Calculated properties

- cyclo[C(CH(CH3)2)CH2CH2C(CH3)CHCH]* → cyclo[C(CH(CH3)2)CHCH2C(CH3)CHCH]* + H* on Ru(10-15): harmonic transition-state theory on optB88-vdW//rev-vdW-DF2 (remark: the same calculation in rev-vdW-DF2 missed its lab check on barriers) log₁₀ of the forward rate constant kf (s⁻¹) at 200 °C 11.4, log₁₀ of the forward rate constant kf (s⁻¹) at 300 °C 11.6, log₁₀ of the forward rate constant kf (s⁻¹) at 400 °C 11.8, base-10 logarithm of the per-site reverse rate constant in s⁻¹ at 300 °C and unit coverages 6.4, log10 γ at 300 °C, γ = reaction probability per gas-surface collision 0.0
- surface step Mo(CH3)F5* + H* → MoF5* + CH4* on the (111) face of molybdenum: harmonic transition-state theory on optB88-vdW//rev-vdW-DF2 (remark: the same calculation in rev-vdW-DF2 missed its lab check on barriers; a much lower path may exist; further bonds break past the saddle) log10 of the site-normalized forward rate constant in s⁻¹ at unit coverages, 200 °C 0.4, log10 of the site-normalized forward rate constant in s⁻¹ at unit coverages, 300 °C 2.6, log10 of the site-normalized forward rate constant in s⁻¹ at unit coverages, 400 °C 4.1, base-10 logarithm of the per-site reverse rate constant in s⁻¹ at 300 °C and unit coverages -3.8
- the reaction Ir(CH2CHCH2)2(CH2CHCH)* → Ir(CH2CHCH2)2* + CH2CHCH* on Ir(211): harmonic transition-state theory on RPBE//rev-vdW-DF2 log₁₀ of the forward rate constant kf (s⁻¹) at 200 °C 11.6, log₁₀ of the forward rate constant kf (s⁻¹) at 300 °C 11.9, log₁₀ of the forward rate constant kf (s⁻¹) at 400 °C 12.1, base-10 logarithm of the per-site reverse rate constant in s⁻¹ at 300 °C and unit coverages 2.4
- splitting of surface-bound Si2Cl6 into 2 surface-bound SiCl3 fragments on silicon-terminated Mo3Si(110): harmonic transition-state theory on RPBE//rev-vdW-DF2 (remark: only an estimate, as no saddle converged; the reactant is unbound in this method, so this means little) log₁₀ of the forward rate constant kf (s⁻¹) at 200 °C 6.2, log₁₀ of the forward rate constant kf (s⁻¹) at 300 °C 7.4, log₁₀ of the forward rate constant kf (s⁻¹) at 400 °C 8.3
- CH2NH(a) → CHNH(a) + H(a) on the Si-terminated (111) face of TiSi2, Strukturbericht C54: harmonic transition-state theory on rev-vdW-DF2 (remark: this method missed its lab check on barriers) log₁₀ of the forward rate constant kf (s⁻¹) at 200 °C 5.9, log₁₀ of the forward rate constant kf (s⁻¹) at 300 °C 7.1, log₁₀ of the forward rate constant kf (s⁻¹) at 400 °C 8.0, base-10 logarithm of the per-site reverse rate constant in s⁻¹ at 300 °C and unit coverages 7.3, log10 γ at 300 °C, γ = reaction probability per gas-surface collision 0.0
- surface reaction CH2CHC(O)CHCHCHCH_ads → CH2CHC(O)CHCHCHC_ads + H_ads on single-crystal Ni(111): harmonic transition-state theory on RPBE//rev-vdW-DF2 (remark: close to its periodic image, so may depend on the cell's size) log₁₀ of the forward rate constant kf (s⁻¹) at 200 °C 7.5, log₁₀ of the forward rate constant kf (s⁻¹) at 300 °C 8.5, log₁₀ of the forward rate constant kf (s⁻¹) at 400 °C 9.2, base-10 logarithm of the per-site reverse rate constant in s⁻¹ at 300 °C and unit coverages 8.1
- dissociation of adsorbed PF3 into PF2* and F* on Al-terminated RuAl(100): harmonic transition-state theory on r²SCAN+rVV10//rev-vdW-DF2 (remark: the same calculation in rev-vdW-DF2 missed its lab check on barriers; an adsorbate has partly split; the saddle has no imaginary mode on a rigid slab) log₁₀ of the forward rate constant kf (s⁻¹) at 200 °C 11.9, log₁₀ of the forward rate constant kf (s⁻¹) at 300 °C 11.9, log₁₀ of the forward rate constant kf (s⁻¹) at 400 °C 12.0
- AlHI* → AlI* + H* on Al/Sc-terminated Al3Sc(111): harmonic transition-state theory on optB88-vdW//rev-vdW-DF2 (remark: the same calculation in rev-vdW-DF2 missed its lab check on barriers; no saddle, as the path falls straight to the products) log₁₀ of the forward rate constant kf (s⁻¹) at 200 °C 8.8, log₁₀ of the forward rate constant kf (s⁻¹) at 300 °C 9.6, log₁₀ of the forward rate constant kf (s⁻¹) at 400 °C 10.1, base-10 logarithm of the per-site reverse rate constant in s⁻¹ at 300 °C and unit coverages 8.5
- AlH3F* + TiF3* → TiHF3* + AlH2F* step on the (110) surface of Al3Ti with Al termination: harmonic transition-state theory on rev-vdW-DF2 (remark: this method missed its lab check on barriers) log10 of the site-normalized forward rate constant in s⁻¹ at unit coverages, 200 °C 9.9, log10 of the site-normalized forward rate constant in s⁻¹ at unit coverages, 300 °C 10.4, log10 of the site-normalized forward rate constant in s⁻¹ at unit coverages, 400 °C 10.7, base-10 logarithm of the per-site reverse rate constant in s⁻¹ at 300 °C and unit coverages 5.5
- Al(iPr-amd)Cl2* dissociation on Al/Ni-terminated NiAl(110) (forming AlCl2* + iPr-amd*), iPr-amd: N,N'-diisopropylacetamidinate: harmonic transition-state theory on optB88-vdW//rev-vdW-DF2 (remark: the same calculation in rev-vdW-DF2 missed its lab check on barriers) log₁₀ of the forward rate constant kf (s⁻¹) at 200 °C 8.3, log₁₀ of the forward rate constant kf (s⁻¹) at 300 °C 9.1, log₁₀ of the forward rate constant kf (s⁻¹) at 400 °C 9.7, base-10 logarithm of the per-site reverse rate constant in s⁻¹ at 300 °C and unit coverages 9.8, log10 γ at 300 °C, γ = reaction probability per gas-surface collision -0.3
- dissociation of adsorbed CH3CHC into CH2CHC* and H* on Si-terminated NiSi2(111): harmonic transition-state theory on RPBE//rev-vdW-DF2 log₁₀ of the forward rate constant kf (s⁻¹) at 200 °C 3.2, log₁₀ of the forward rate constant kf (s⁻¹) at 300 °C 5.0, log₁₀ of the forward rate constant kf (s⁻¹) at 400 °C 6.2, base-10 logarithm of the per-site reverse rate constant in s⁻¹ at 300 °C and unit coverages 5.2
- Ta(CH3O)2N* dissociation into Ta(CH3O)2* and N* on the N-terminated ε-TaN(10-11) surface: harmonic transition-state theory on optB88-vdW//rev-vdW-DF2 (remark: the same calculation in rev-vdW-DF2 missed its lab check on barriers) log₁₀ of the forward rate constant kf (s⁻¹) at 200 °C -2.1, log₁₀ of the forward rate constant kf (s⁻¹) at 300 °C 0.6, log₁₀ of the forward rate constant kf (s⁻¹) at 400 °C 2.6, base-10 logarithm of the per-site reverse rate constant in s⁻¹ at 300 °C and unit coverages 9.6
- the reaction MoOCl4* + Si* → MoOCl3* + SiCl* on Si-terminated hexagonal MoSi2(10-11): harmonic transition-state theory on RPBE//rev-vdW-DF2 log10 of the site-normalized forward rate constant in s⁻¹ at unit coverages, 200 °C 6.6, log10 of the site-normalized forward rate constant in s⁻¹ at unit coverages, 300 °C 7.8, log10 of the site-normalized forward rate constant in s⁻¹ at unit coverages, 400 °C 8.7, base-10 logarithm of the per-site reverse rate constant in s⁻¹ at 300 °C and unit coverages 0.4
- reaction of adsorbed MoOCl4 with adsorbed H to produce adsorbed MoOCl3 and HCl on the Mo/N-terminated (001) surface of β-Mo2N: harmonic transition-state theory on r²SCAN+rVV10//rev-vdW-DF2 (remark: the same calculation in rev-vdW-DF2 missed its lab check on barriers; probably too high; only an estimate, as no saddle converged) log10 of the site-normalized forward rate constant in s⁻¹ at unit coverages, 200 °C 0.6, log10 of the site-normalized forward rate constant in s⁻¹ at unit coverages, 300 °C 3.1, log10 of the site-normalized forward rate constant in s⁻¹ at unit coverages, 400 °C 4.9, base-10 logarithm of the per-site reverse rate constant in s⁻¹ at 300 °C and unit coverages 11.7
- formation of cyclo[CH2CHCHCHCH2CHCHCH]* and H* from cyclo[CH2CH2CHCHCH2CHCHCH]* on the Si termination of PtSi(011) (lattice constants b < a < c): harmonic transition-state theory on rev-vdW-DF2 (remark: this method missed its lab check on barriers; the surface itself rearranges) log₁₀ of the forward rate constant kf (s⁻¹) at 200 °C 6.3, log₁₀ of the forward rate constant kf (s⁻¹) at 300 °C 7.7, log₁₀ of the forward rate constant kf (s⁻¹) at 400 °C 8.7
- the reaction RhCl(PF3)2* + H* → Rh(PF3)2* + HCl* on Al/Rh-terminated RhAl(110): harmonic transition-state theory on optB88-vdW//rev-vdW-DF2 (remark: the same calculation in rev-vdW-DF2 missed its lab check on barriers; only an estimate, as no saddle converged) log10 of the site-normalized forward rate constant in s⁻¹ at unit coverages, 200 °C 7.9, log10 of the site-normalized forward rate constant in s⁻¹ at unit coverages, 300 °C 9.0, log10 of the site-normalized forward rate constant in s⁻¹ at unit coverages, 400 °C 9.7, base-10 logarithm of the per-site reverse rate constant in s⁻¹ at 300 °C and unit coverages 12.9
- CH3CNHCH2_ad → CH3CNCH2_ad + H_ad on δ-Ni2Si (100) (Ni-terminated, axes b < a < c): harmonic transition-state theory on rev-vdW-DF2 (remark: this method missed its lab check on barriers) log₁₀ of the forward rate constant kf (s⁻¹) at 200 °C 0.9, log₁₀ of the forward rate constant kf (s⁻¹) at 300 °C 3.0, log₁₀ of the forward rate constant kf (s⁻¹) at 400 °C 4.5, base-10 logarithm of the per-site reverse rate constant in s⁻¹ at 300 °C and unit coverages 3.4
- the reaction CH2C(CH2)N* → CH2CN* + CH2* on Si-terminated CoSi2(111): harmonic transition-state theory on rev-vdW-DF2 (remark: this method missed its lab check on barriers) log₁₀ of the forward rate constant kf (s⁻¹) at 200 °C -4.5, log₁₀ of the forward rate constant kf (s⁻¹) at 300 °C -1.3, log₁₀ of the forward rate constant kf (s⁻¹) at 400 °C 1.0, base-10 logarithm of the per-site reverse rate constant in s⁻¹ at 300 °C and unit coverages 4.8
- dissociation of adsorbed cyclo[CH(SiH3)CHCHCHCH] into cyclo[CH(SiH2)CHCHCHCH]* and H* on Ni/Si-terminated NiSi(111): harmonic transition-state theory on RPBE//rev-vdW-DF2 (remark: no saddle, as the path falls straight to the products) log₁₀ of the forward rate constant kf (s⁻¹) at 200 °C 7.0, log₁₀ of the forward rate constant kf (s⁻¹) at 300 °C 8.1, log₁₀ of the forward rate constant kf (s⁻¹) at 400 °C 8.8, base-10 logarithm of the per-site reverse rate constant in s⁻¹ at 300 °C and unit coverages 2.9, log10 γ at 300 °C, γ = reaction probability per gas-surface collision -6.8
- CHCHO* dissociation into HCO* and CH* on Rh(111): harmonic transition-state theory on RPBE//rev-vdW-DF2 log₁₀ of the forward rate constant kf (s⁻¹) at 200 °C 6.7, log₁₀ of the forward rate constant kf (s⁻¹) at 300 °C 7.7, log₁₀ of the forward rate constant kf (s⁻¹) at 400 °C 8.5, base-10 logarithm of the per-site reverse rate constant in s⁻¹ at 300 °C and unit coverages 4.9
- the reaction H2* + I* → HI* + H* on N/Ti-terminated TiN(100): harmonic transition-state theory on optB88-vdW//rev-vdW-DF2 (remark: the same calculation in rev-vdW-DF2 missed its lab check on barriers; no saddle, and the path may rise further) log10 of the site-normalized forward rate constant in s⁻¹ at unit coverages, 200 °C -6.5, log10 of the site-normalized forward rate constant in s⁻¹ at unit coverages, 300 °C -3.3, log10 of the site-normalized forward rate constant in s⁻¹ at unit coverages, 400 °C -1.0, base-10 logarithm of the per-site reverse rate constant in s⁻¹ at 300 °C and unit coverages 13.0
- the reaction CH3CH2CH* → CH3CH2C* + H* on Pt(111): harmonic transition-state theory on rev-vdW-DF2 (remark: this method missed its lab check on barriers; the saddle has no imaginary mode on a rigid slab; the saddle is mainly another motion than the bond's breaking) log₁₀ of the forward rate constant kf (s⁻¹) at 200 °C 10.9, log₁₀ of the forward rate constant kf (s⁻¹) at 300 °C 11.2, log₁₀ of the forward rate constant kf (s⁻¹) at 400 °C 11.4, base-10 logarithm of the per-site reverse rate constant in s⁻¹ at 300 °C and unit coverages 2.9
- reaction tmm* → CH2C(CH)CH2* + H* on Al-terminated θ-CuAl2(001), tmm: trimethylenemethane: harmonic transition-state theory on optB88-vdW//rev-vdW-DF2 (remark: the same calculation in rev-vdW-DF2 missed its lab check on barriers; the surface itself rearranges) log₁₀ of the forward rate constant kf (s⁻¹) at 200 °C -4.4, log₁₀ of the forward rate constant kf (s⁻¹) at 300 °C -1.3, log₁₀ of the forward rate constant kf (s⁻¹) at 400 °C 0.9, base-10 logarithm of the per-site reverse rate constant in s⁻¹ at 300 °C and unit coverages 3.2
- the reaction CHNH* → HCN* + H* on Si-terminated IrSi(011) (axes b < a < c): harmonic transition-state theory on optB88-vdW//rev-vdW-DF2 (remark: the same calculation in rev-vdW-DF2 missed its lab check on barriers) log₁₀ of the forward rate constant kf (s⁻¹) at 200 °C -3.2, log₁₀ of the forward rate constant kf (s⁻¹) at 300 °C -0.4, log₁₀ of the forward rate constant kf (s⁻¹) at 400 °C 1.7, base-10 logarithm of the per-site reverse rate constant in s⁻¹ at 300 °C and unit coverages 4.9